ωB97M-V//ωB97X-D3(BJ) predicts that bond cleavage in isolated SnH$_{3}$(CF$_{3}$)⁻ giving SnH$_{3}$⁻ + CF$_{3}$ (remark: not checked against measurements) has a dissociation energy at 0 K of 1.28 eV.
r2SCAN+rVV10 predicts that (dimethylamino)trimethylsilane adsorbed on (2×1)-O/W(110) with 1/2 ML of O at 3-fold sites (in-plane cell area 1.13 nm²) has a change in the cell's dipole moment on adsorption (positive if its positive end points outward) of 0.40 e Å, a change in work function on adsorption of -0.65 eV, a zero-point correction to the adsorption energy of 0.03 eV and a harmonic entropy of adsorption (250 °C, 1 bar) of -186 J/(mol K).